Crystal	Symmetry	System	Functional	Moment within spheres of topmost atoms (V) [μB]
ZrVO4	I41/a	(101) surface, ending in ZrO over O	r²SCAN+U	0.77